Computed values

According to hybrid DFT (HSE06), Al5InAs5Sb in Cm (on the lattice of InAl5P5Sb) has a calculated bandgap of 1.47 eV.